Simulation summary

N12 gives CaB2Se4 in Cccm, #66 a m_e* of 0.52 m_0.
DFT-PBEsol predicts that K4CdBi2 in R-3m, #166 has a m_e* of 0.17 m_0.
HSE12 predicts that SnHg3S4 in P-43m, #215 has a m_e* of 0.57 m_0.
optB88-vdW gives MgPbF6 in Fm-3m, #225 a m_e* of 0.56 m_0.
DFT-r2SCAN gives MgCdAs4 in P2221 (2 + 2 superlattice) a m_e* of 0.27 m_0.
DFT-PBEsol predicts that K3AgZn2Se4 in Cm, #8 has a m_e* of 0.20 m_0.
TASK gives Li2CdI4 in P-42m, #111 a m_e* of 0.43 m_0.
TASK predicts that Na2OsZnC6N6 in Fm-3m has a m_e* of 1.21 m_0.